Co3NiSi8 (Pm-3m) was studied in DFT-r2SCAN, where its formation energy from the elements equals -0.42 eV/atom. The (110) surface of AcNiC2 (P41) (no spin) was studied in DFT-r2SCAN, where its electron work function equals 2.43 eV. Within DFT-r2SCAN, CaHf2N3 (C2/m) is found to have an average volume per atom of 12.3 A^3/atom. Within PET-MAD, on structures that it relaxed and DFT didn't, Ti2CSb(0001) surface (R-3m) (remark: on (0001)) is found to have a H2 dissociation barrier starting from the gas-phase molecule, with energies and relaxed structures from a machine-learned interatomic potential of 0.00 eV.